Calculations on an interstitial Cu atom (Cu$_{\mathrm{i}}$) in α-quartz silica (space group #154) (charge state +1) with DFT-r2SCAN yield a Bader charge of Si (one atom 3.3 Å from the defect's centre) of 3.26 e, a Bader charge of O (one atom 3.4 Å from the defect's centre) of -1.63 e, a Bader charge of Si (one atom 3.4 Å from the defect's centre) of 3.26 e and a Bader charge of O (one atom 3.5 Å from the defect's centre) of -1.63 e. With r2SCAN on r2SCAN+rVV10 geometries, we obtain for a surface Si atom (bonded to 3 Si, and to Cl of the adsorbate; 0.4 Å below the adsorbate-free surface's top heavy atom; one of 2 alike) beside intact adsorbed AlMeCl2 on clean (100) surface of silicon with p(2×2) ordering of buckled dimers (adsorbate coverage of 0.85 per nm²) (remark: at best metastable, as a reacted form is lower) a Bader charge of Si (ground state) of 0.12 e and a Bader charge of Si (with the core hole, counting its charge) of -0.73 e.